First-principles data

1. IrCo3Si4 (R3): PBEsol atomic volume 11.3 Å^3/atom
2. Co3Te4 (Fd-3m): PBE atomic volume 21.0 Å^3/atom